First-principles data

W(110) (clean surface), reaction AlMe2(OiPr) → AlMe(OiPr)* + Me* (AlMe2(OiPr) = isopropoxodimethylaluminium) at a full inhibitor layer of butanethiol (bound by BuSH → C4H9* + S* + ½ H2; 2.7 per nm²), A = 1.48 nm² per cell / optB88-vdW//r²SCAN+rVV10 (remark: not checked against measurements; the inhibitors move aside, over an unknown barrier) / reaction energy with the products still adsorbed, referenced to the separated reactants: -0.90 eV
the reaction Rh(CH2CHCH2)(CO)2* + H* → Rh(CO)2* + CH3CHCH2* on Si-terminated MnP-type RhSi(011) (axes b < a < c) / RPBE//rev-vdW-DF2 (remark: this method puts whole depositions too far uphill) / reaction energy for separately adsorbed reactants and products: -0.88 eV
the reaction CH3CHCHCCH* → CH3CCHCCH* + H* on Mo(321) / optB88-vdW//rev-vdW-DF2 (remark: not checked against measurements) / reaction energy for separately adsorbed reactants and products: -0.68 eV
reaction Ru(tmm)(CO)3* + O* → Ru(tmm)(CO)2* + CO2* on Ru(0001), tmm: trimethylenemethane / RPBE//rev-vdW-DF2 (remark: this method puts whole depositions too far uphill) / reaction energy for separately adsorbed reactants and products: 0.53 eV
reaction SiH3Cl* → SiH3* + Cl* on Si-terminated NiSi2(111) precovered with 3.3 (EtCp) per nm², in-plane cell area 1.54 nm² / RPBE//rev-vdW-DF2 (remark: not checked against measurements; the layer rearranges into a lower form than its reference; the layer has a lower arrangement that the search missed; the search may have missed a lower arrangement of the layer) / reaction energy for separately adsorbed reactants and products: 0.66 eV
reaction CoO(iPr-amd)* → Co(iPr-amd)* + O* on Co(0001), iPr-amd: N,N'-diisopropylacetamidinate / optB88-vdW//rev-vdW-DF2 (remark: this method puts whole depositions too far uphill) / reaction energy for separately adsorbed reactants and products: 0.25 eV
Si(100)-(2×1):F with one F on each dimer atom, etch step (*Ge)SiF3 + *Ge-F → *Ge + *Ge + SiF4(g) (SiF4 leaving, with a neighbour's F; once the site has reacted with 2 F2; Ge in place of three of the site's Si neighbours), surface area of 1.18 nm² per cell / RPBE//r²SCAN+rVV10 (remark: not checked against measurements) / reaction energy excluding product desorption: -1.22 eV
non-crystalline Si3N4 with 4.3 surface NH2 and 4.3 surface NH per square nanometer, reaction N-H* + AlH3(NMe3) → N-AlH2(NMe3)* + H2 (AlH3(NMe3) = trihydrido(trimethylamine)aluminium), A = 1.16 nm² per cell / ωB97M-V//r²SCAN+rVV10 (remark: not checked against measurements; its edge-sharing tetrahedra may be unusually reactive; one patch of a glass that a learned potential made; the slab has a lower form) / reaction energy with the products still adsorbed, referenced to the separated reactants: -1.24 eV / reaction energy including product desorption, relative to the separated reactants: -1.11 eV / energy of the separated products relative to the separated reactants, with surface annealing: -1.29 eV / energy cost of desorbing the volatile by-product: 0.13 eV